Calculated properties

HfZrTiCN2 (Amm2) by PBE => enthalpy of mixing ΔH_mix from the I4mm end members HfZr2CN2 and HfTi2CN2 32.43 meV atom⁻¹
ordered HfZr1.5Ti0.5CN2 (Amm2) by PBE => enthalpy of mixing ΔH_mix from the I4mm end members HfZr2CN2 and HfTi2CN2 31.06 meV atom⁻¹